Computed values

Q: What does r²SCAN+rVV10 give for Ag₄SnTe₅ (I4/m)?
A: The intraband plasma frequency is 4.53 eV, the square root of the mean-square Fermi velocity is 6.25 ×10⁵ m/s, the ρ0λ product is 15.7 ×10⁻¹⁶ Ω m², the minimum plasma frequency is 4.24 eV, the ωp,max is 5.06 eV and the best-axis ρλ is 12.6 ×10⁻¹⁶ Ω m².

Q: What does r²SCAN+rVV10 give for Ca₅Ge₂Sb₂ (Cmce)?
A: The abs(CQ) for Sb is 32.4 MHz and the highest nuclear quadrupole resonance frequency of antimony is 9.23 MHz.

Q: What does r²SCAN+U+rVV10 give for TiI₂Cl (Amm2)?
A: The energy above hull (E_hull) is 36 meV atom⁻¹, the mass density is 4.11 g/cm^3 and the formation energy with SOC is -1.211 eV per atom.

Q: What does r2SCAN give for Y3In (I4/mmm) (remark: With all its spins parallel, the crystal lies 12 meV per spin above this order in r2SCAN, which is far less than in the model. So its spins don't follow the model, and none of these values can be relied on)?
A: The antiferromagnetic transition temperature is 206 K, the magnetic transition temperature (MFA) is 252 K, the ΘCW is -20 K, the width of the magnon spectrum is 152 meV and the maximum magnon propagation speed is 45 km/s.

Task: estimate the r2SCAN result for Sr₂CrPt₃As₄ (P4̄m2).
Answer: Sr 4d contribution to N(EF) in states per eV per Sr atom 0.14, Cr 3d contribution to N(EF) in states per eV per Cr atom 0.56, Pt 5d contribution to N(EF) in states per eV per Pt atom 0.23, As 4s contribution to N(EF) in states per eV per As atom 0.032 and As 4p contribution to N(EF) in states per eV per As atom 0.24

Q: What does r²SCAN+U give for Nd₂NiMnO₆ (P2₁/c)?
A: The depth of the other spin channel's band edge below the valence band maximum is 0.51 eV and the opposite-spin CBM relative to the overall CBM is 0.96 eV.

Q: What does r2SCAN give for EuNiIO₆ (P312)?
A: The intraband plasma frequency is 0.36 eV, the square root of the mean-square Fermi velocity is 0.55 ×10⁵ m/s, the ρ0λ product is 229 ×10⁻¹⁶ Ω m², the minimum plasma frequency is 0.33 eV, the ωp,max is 0.37 eV and the best-axis ρλ is 223 ×10⁻¹⁶ Ω m².

Task: estimate the r2SCAN result for BaTi(AsO₄)₂ (C2/m).
Answer: shear modulus G 40.3 GPa, Young's modulus E 98.4 GPa, Poisson's ratio σ 0.22, mass density 4.33 g/cm^3, B 49.3 GPa and AU 0.99